HfO₂(001) (monoclinic, clean surface) by HSE06 ΔSCF on r2SCAN+rVV10 geometries (remark: its lab check passed, but had no case like this; the surface is metastable, as it has a lower form; its calibration, in a metal, may not carry over) -> core-level Hf 4f7/2 binding energy (interior line, about 5 Å deep, from the vacuum level, calibrated to one measured line) 22.10 eV